Simulation summary

| formula | space group | system | theory | remark | result |
|---|---|---|---|---|---|
| ordered Hf0.5Zr0.5O2 | Pc, #7 | Ga substituting for Hf adjacent to an O vacancy (Ga_Hf–V_O), polar orthorhombic phase, Hf and Zr in alternate (001) planes, charge -2, spin 1/2, on the O site with 2 Hf and 1 Zr at a mean 2.11 Å, about C1 symmetry, nucleus: Zr with 7 O at 2.04 to 2.25 Å, 3.52 Å from the atom with the most spin | DD-PBE0 on HSE06 geometries | not checked against measurements | quadrupolar coupling constant of ⁹¹Zr -19.5 MHz |
| monoclinic zirconium(IV) oxide | P21/c, #14 | C substituting for O adjacent to Ga substituting for Zr (C_O–Ga_Zr), charge 0, spin 1/2, on the O site with 3 Zr at a mean 2.09 Å, about C1 symmetry, nucleus: Zr with 7 O at 2.04 to 2.35 Å, 3.32 Å from the atom with the most spin | PBEsol on HSE06 geometries | this charge is never the stable one | quadrupolar coupling constant of ⁹¹Zr 33.3 MHz; spin density integrated over the atom's Voronoi cell 0.015 electrons |